Computed values

Calculations on Li31MnO8Cl16 (space group P4mm) with r²SCAN yield a theoretical density of 2.16 g/cc, an E_compound − E_competing phases of 61 meV per atom and a cohesive energy per atom of 3.66 eV per atom.
With a learned potential, harmonic, on a structure that the potential relaxed and DFT didn't, we obtain for Hf26B (space group I23) a lowest zone-center optical phonon frequency (MLIP, imaginary shown as negative) of 14 1/cm, an ω_max(Γ) (MLIP, no LO-TO splitting) of 473 1/cm, a lowest phonon frequency at cell-doubling wavevectors from a machine-learning potential (negative if imaginary) of -22 1/cm, a MLIP minimum phonon frequency ω_min (negative if imaginary, otherwise 0) of -22 1/cm and an upper limit of the phonon spectrum predicted by an ML potential of 473 1/cm.
With r²SCAN, we obtain for Ti3S4 (space group P6_3/m) a calculated bandgap of 0.00 eV.
With r2SCAN+rVV10, we obtain for a (10-1)-oriented surface of Na2HgSe2 (space group C2/m) a surface energy per unit area of 0.36 J m⁻².
Calculations on ZrAl2Ge (space group I4/mmm) with r²SCAN yield an enthalpy of formation of -0.47 eV per atom.
Calculations on H(i) in Ni6PtGe (space group Fm-3m) with r²SCAN (remark: in a cell of 8 atoms) yield a binding energy Eb of one inserted H atom of -0.08 eV and a volume occupied by a single inserted H atom of 1.4 Å³.
Calculations on TaNb4S4 (space group I4/m) with PBEsol yield an atomic volume of 16.8 Å^3/atom.
With r²SCAN, we obtain for a (100)-oriented surface of HfNbAl2 (space group I4/mmm) a surface energy per unit area of 1.84 J m⁻².